DFT results

formula	system	functional	remark	result
P substituting for Si, plus added H, near the SiO2/Si(001) interface in structural model 3	at a depth of 7.7 Å in the Si from interface 1	HISS	one site in one model; the passivant doesn't stay bonded at the defect; its depth differs with its charge; not checked against measurements	E_bind (isolated H atom reference, E_F = E_VBM(Si), > 0 if bound) 1.21 eV
aqueous equilibrium [As(C2H4NO2)(OH)5]⁻ ⇌ [AsO3(C2H4NO2)]²⁻ + 2 H2O + H⁺	ligand, in any protonation state: glycinate	PBE0-D3(BJ)/SMD//B3LYP-D4 with no outer waters and a literature proton hydration energy	the same calculation in ωB97M-V/SMD missed its lab check; the method's mean absolute error on like measurements is 4.1 log units	−log K_a at 25 °C 9.7
freestanding Hf0.5Zr0.5O2 membrane with (011) faces and 8 cation layers, derived from the polar oIII polymorph (Pca2_1)	c-axis polarization, alternating hafnium and zirconium planes, HCl uptake of 3 per 37 Å² per side	r²SCAN+rVV10	not checked against measurements; includes the effect of the field from its faces' net charge; it may have no barrier to the lower form; only metastable	excess stress per surface in the direction of the 5.25 Å cell edge (positive values tensile) -1.23 N/m; half the slab's total excess 2D stress perpendicular to the 5.25 Å lattice vector (tensile positive) -2.01 N/m; abs. excess shear stress (per face, along the 5.25 Å cell axis) 0.11 N/m
(110)-oriented ZnF2 surface	ligand transfer F* + Zn(CH3)2 → CH3* + ZnF(CH3), which hands CH3 to a top Zn atom (originally bonded to 5 F), cell area 1.65 nm²	r²SCAN+rVV10	this method missed its lab check on barriers	energy barrier from the adsorbed state 0.13 eV; ΔE_TS (relative to the separated reactants) -0.72 eV; E_TS − E_products(ads) 0.07 eV; effective barrier including desorption, defined as the largest rise from any state to a later state 2.01 eV